r2SCAN-D4//ωB97X-D3(BJ) gives the gas-phase dissociative electron attachment e⁻ + GaMe2(PH3) → GaMe(PH3) + CH3⁻ (remark: not checked against measurements) a thermochemical threshold at 0 K of 1.81 eV.
CCSD(T)//ωB97X-D3(BJ) predicts that the Br⁻ + LaO⁺ ion-pair channel of gas-phase LaOBr under electron impact (remark: not checked against measurements) has a thermochemical threshold at 0 K of 6.17 eV.